Simulation summary

Nb48BeSi15 [P1], (-111) surface by r2SCAN => surface energy 2.51 J/m2
(11-21)-oriented C40 titanium disilicide surface by r2SCAN => surface energy 1.77 J/m2
TlAgTe [Pnma], (001) surface by r2SCAN => surface energy 0.28 J/m2
(111)-oriented double perovskite Ca2AlTaO6 surface by r2SCAN => surface energy 1.60 J/m2